Simulation summary

| crystal | space group | method | harmonic mean of the directional hole effective masses [m_0] |
|---|---|---|---|
| monoclinic SrCd$_2$PbTeSe$_3$ | Pm | r²SCAN+rVV10 | 0.573 |